{"compound": "ordered Hf0.5Ti0.5N", "space_group": "No. 141", "system": "neutral N vacancy defect, 32-atom host supercell", "method": "WC", "density of states within about 0.4 eV of the Fermi level [states/eV per atom]": 0.401}
{"compound": "Pd3Au8", "space_group": "C2/m", "method": "r²SCAN+D3(BJ)-ATM", "density of states within about 0.4 eV of the Fermi level [states/eV per atom]": 0.297}
{"compound": "Ti2In2N", "space_group": "R-3m", "system": "neutral N interstitial, 35-atom cell", "method": "PBEsol", "density of states within about 0.4 eV of the Fermi level [states/eV per atom]": 0.489}
{"compound": "Pt7PdGe2Si6", "space_group": "No. 6", "system": "neutral interstitial Pt, 32-atom host supercell", "method": "PBEsol", "density of states within about 0.4 eV of the Fermi level [states/eV per atom]": 0.253}